Computed values

Task: estimate the r2SCAN meta-GGA result for a free-standing 1.32 nm diameter [001] nanowire of orthorhombic ZrSi$_2$ (space group Cmcm) (30 atoms per unit cell, composition Zr$_{10}$Si$_{20}$, T = 300 K, transport along the wire axis, projected onto atomic spheres).
Answer: proportion of the total ballistic conductance G$_{bal}$ on atoms with reduced coordination 79.0 %